Compound & Symmetry & Functional & Remark & E$_{mix}$ (ref. Ni$_{2}$ZnSn$_{4}$ and Ni$_{2}$ZnPb$_{4}$, both R-3m) [meV per atom] \\
\hline
Ni$_{2}$PbSn$_{3}$Zn & Cm, No. 8 & DFT (LDA) & doubtful: it includes the strain energy of another functional's geometry & 5.043 \\
Ni2ZnSnPb3 & Cm & DFT (LDA) & doubtful: it includes the strain energy of another functional's geometry & -1.699 \\